DFT results

According to r²SCAN with HSE06's shift, a-SiO2-ZrO2-B2O3 (molar ratio 67:24.9:8.1) (remark: a learned potential made the glass) has a calculated Tauc gap of 5.922 eV and a refractive index at 633 nm of 1.633.